DFT results

- Cd6Pb2SSe7 (Cm, monoclinic), constrained to the Pb2Sn6Se7S lattice: r²SCAN (remark: doubtful) direction-averaged hole mass mh (harmonic mean) 0.561 m_0
- Br2IRb (R-3m, rhombohedral), uniaxial strain ∥ [0001]: +2.4%: LDA direction-averaged hole mass mh (harmonic mean) 1.593 m_0, energy difference ΔE with respect to the unstrained lattice 0.749 meV per atom, σ_uniaxial (tensile > 0) 0.201 GPa
- PtS6SnZr (P3m1, trigonal), +1% (0001) biaxial strain: r2SCAN+D3(BJ) direction-averaged hole mass mh (harmonic mean) 1.516 m_0, energy difference ΔE with respect to the unstrained lattice 2.407 meV per atom, average in-plane stress (σxx + σyy)/2 (tensile > 0) 1.827 GPa
- C16H11IO (P1, triclinic): rVV10 direction-averaged hole mass mh (harmonic mean) 2.023 m_0
- Cu2S2Se2SiZn (Fmm2, orthorhombic), at p = 12 GPa: HLE16 (remark: doubtful) direction-averaged hole mass mh (harmonic mean) 0.634 m_0
- CaIn2SiO6 (Cc), -2.4% biaxial strain in the (001) plane: EV93 (remark: doubtful) direction-averaged hole mass mh (harmonic mean) 2.428 m_0
- Ba2CoZnO2S2 (P3m1), +3.6% biaxial strain in the (0001) plane: v2-sregTM (remark: doubtful) direction-averaged hole mass mh (harmonic mean) 1.433 m_0
- O5Ta2 (C2/m, monoclinic): WC direction-averaged hole mass mh (harmonic mean) 1.240 m_0